Simulation summary

Calculations on the gas-phase dissociative electron attachment e⁻ + Cr(CO)4(NCMe) → Cr(CO)4⁻ + MeCN (NCMe: acetonitrile) with r²SCAN-D4//ωB97X-D3(BJ) (remark: not checked against measurements) yield a reaction threshold energy from thermochemistry at 0 K of -0.49 eV. Calculations on the dissociation of an isolated WF5(NiPr2) molecule into WF4(NiPr2) and F⁻ upon capture of a free electron with ωB97M-V//ωB97X-D3(BJ) (remark: not checked against measurements) yield a reaction threshold energy from thermochemistry at 0 K of 0.99 eV.